First-principles data

crystal, system, functional, remark, result
β-Si3N4(0001) functionalized with 6.0 NH2 and 6.0 NH per square nanometer, "reaction N-SiH2(NEt2)* + N2H4 → N-SiH2(NHNH2)* + HNEt2 (co-reactant's ligand exchange; following N-H* + SiH2(NEt2)2 → N-SiH2(NEt2)* + HNEt2; the grafted Si is bonded to one NH of the surface), simulation cell of area 1.50 nm²", rev-vdW-DF2//r2SCAN+rVV10, not checked against measurements, "adsorption energy before reaction (negative if bound) -0.40 eV; reaction energy (from the separated reactants to the separated products) -0.03 eV; reaction energy (from the separated reactants to the adsorbed products, before desorption) -0.31 eV; desorption energy of the gaseous product 0.28 eV"
Si_Hf near the a-HfO2/a-In3GaZn2O8 interface, "0.2 Å from interface 1 in a-In3GaZn2O8, coordinated by 6 O", HSE06, one site in one model; a metastable level; the glass itself may hold the carrier; includes a wider rearrangement of the stack; this method missed its lab check, transition level above valence band of amorphous In3GaZn2O8 (+1/0) 0.41 eV; transition level below conduction band of amorphous In3GaZn2O8 (+1/0) 1.85 eV; transition level above valence band of amorphous HfO2 (+1/0) 0.82 eV; transition level below conduction band of amorphous HfO2 (+1/0) 4.74 eV
TS2 for aqueous cleavage of the Si-Si bond of SiH(SiH3)2-SiH3 (silicon cluster model) by OH⁻, "3 further explicit waters, etchant at 1 mol/L, associative path; at this point: Si-Si breaks", B3LYP-D4/C-PCM, -, magnitude of the imaginary frequency 76 cm-1
a-In-Zn-O (cation ratio In:Zn = 5:1), "In atom (bonded to 5 O at 2.08 to 2.16 Å), quenched structure 3, no defects", HSE06 on r2SCAN geometries, "such values missed their lab check, which had only other elements; a learned potential made the glass", quadrupole coupling C_Q of ¹¹⁵In -255 MHz
surface-hydroxylated bixbyite-structured In2O3(111) bearing 3.4 bridge-bonded OH per nm², "Hf atom (in Cl3Hf; bonded to 3 Cl, and to 3 O of the surface) of reacted HfCl4 (split into Cl3Hf (on In and O) and Cl (on In)), adsorbed at an areal density of 0.56/nm²", HSE06 ΔSCF on r2SCAN+rVV10 geometries, "its lab check passed, but had no case like this; its calibration, in a metal, may not carry over; other products may be lower; less sure for a transition metal in a compound", "core-level Hf 4f7/2 binding energy (from the vacuum level of the adsorbate-free surface, calibrated to one measured line) 21.08 eV"
W on Ga's site with added H near the interface of amorphous Al2O3 on β-Ga2O3(-201), "β-Ga2O3, d = 2.3 Å from interface 1", TASK, one site in one model; the passivant doesn't stay bonded at the defect; its depth differs with its charge; not checked against measurements, transition level above valence band of β-Ga2O3 (+4/+3) 1.81 eV; transition level above valence band of β-Ga2O3 (+3/+2) 2.54 eV; transition level above valence band of β-Ga2O3 (+2/0) 3.32 eV
the gas-phase protolysis SiH3F + H2 → SiH4 + HF, -, PBE0-D3(BJ)//ωB97X-D3(BJ), the same calculation in ωB97M-V missed its lab check on activation energies, "activation enthalpy at 298 K (from separated reactants, singlet path) 225.5 kJ/mol"
zircon-type ZrSiO4, "N incorporated on the O sublattice adjacent to P incorporated on the Si sublattice, charge -2, Cs symmetry, local vibrational mode: the 2nd highest of 3, in a phonon gap", r2SCAN, "its lab check passed, but had no case like this", harmonic wavenumber 779 cm-1
amorphous In-Ga-Zn oxide (In:Ga:Zn = 10:1:1), "O atom (bonded to 2 In and 1 Ga at 1.83 to 2.19 Å), defect-free, quenched sample 7", HSE06 on r2SCAN geometries, such values missed their lab check; a learned potential made the glass, quadrupole coupling C_Q of ¹⁷O 5.33 MHz
alpha-quartz SiO2, "Al incorporated on the Si sublattice adjacent to As incorporated on the Si sublattice, spin-polarized, total moment 1 μB at charge state +1 and 0 μB at charge state 0", DD-r2SCAN, such values missed their lab check, emission width at 0 K (electron capture at charge +1) 0.80 eV
fcc Cu bicrystal with substitutional F at its Σ5 (310)[001] symmetric tilt boundary, "one F atom per 0.20 nm² of GB area, tension normal to the GB at 0 K, lateral lattice parameters fixed, 40-site bicrystal, minimum width 3.6 Å, GB spacing 12 Å", r2SCAN, not checked against measurements; usually a few % past an instability, ideal tensile strength (the highest normal stress) 12.9 GPa
a-Ga-Zn-O (cation ratio Ga:Zn = 1:5), "O atom (bonded to 4 Zn; 3.00 Å from the defect) at interstitial H (charge -1; as H on metal; nearest metals Zn at 1.7 Å, Zn at 1.8 Å, Zn at 2.8 Å, Zn at 3.3 Å and Zn at 3.4 Å)", HSE06 on r2SCAN geometries, such values missed their lab check; a learned potential made the glass; usually not the lowest form at this charge, quadrupole coupling C_Q of ¹⁷O 2.62 MHz